Computed values

Task: estimate the r²SCAN result for a Ta vacancy in a stack of amorphous Al2O3 between TaN(001) electrodes with 4.8 more O per nm² (electrode termination layer at interface 1, bonded to 5 N and 1 O atoms, sheet density 8.0×10¹³/cm²) (remark: one site in one model).
Answer: smallest oxygen–nitrogen distance spanning the vacancy 2.89 Å

Task: estimate the r²SCAN result for a Ti vacancy in a stack of monoclinic ZrO2(010) between TiN(001) electrodes with 5.5 more O per nm² (in the electrode's outer plane at interface 1, at a site bonded to 5 N + 1 O, 9.2×10¹³ per cm²) (remark: one site in one model).
Answer: smallest oxygen–nitrogen distance spanning the vacancy 2.88 Å